Computed values

When C$_2$H$_6$IN (Pbca) is calculated with HSE06+D3, the calculated band gap is 3.39 eV.